Simulation summary

Crystal	Space group	Theory	Density of states within about 0.2 eV of the Fermi level [states/eV per atom]	Spin polarisation near the Fermi level [%]	Largest spin moment on one atom [μB]
orthorhombic TaWCo$_{6}$	Pmm2, no. 25	rev-vdW-DF2	0.933	0.24	0.608